Simulation summary

SnNiPd, slab cut parallel to the (010) plane, ≈9-Å-thick layer with the outermost Pd substituted by Ag, indices in the ordered crystal's lattice basis; vdW-DF-cx; density of states N(E) averaged over approximately EF ± 0.2 eV 0.438 states/eV per atom
CuC4N2H4Cl2 in C2/m, no. 12; HSE06+D3; total magnetic moment per atom 0.08 Bohr magnetons per atom